Simulation summary

Cu5ZnAl4 (P4/mmm) by r²SCAN -> mean Bader charge (Cu) -1.26 e, mean Bader charge (Zn) 0.15 e, mean Bader charge (Al) 1.53 e